Calculated properties

HfTiPd6Zn4 [I4/mmm] by PBEsol (remark: doubtful: the cell and its end members may not have kept one structure) → TiPd3Zn2–HfPd3Zn2 mixing energy (P4/mmm endmembers as reference) -2.228 meV/atom